With HSE06@PBE, we obtain for RbAlHf2S5O [Amm2] a computed direct band gap of 2.416 eV.
Calculations on Sr2ZrTiO6 [Pmm2] with HSE06 yield a computed direct band gap of 4.024 eV.
Calculations on a sheet of Mo2SSe3 (uniaxially strained by +3% along a shortest lattice vector, transverse dimensions unchanged) with HSE06@PBE yield a computed direct band gap of 1.975 eV.
Calculations on AlIn2GaAs4 [P-42m] (uniaxial [001] strain of +1.6%) with PBEsol yield a computed direct band gap of 0.169 eV.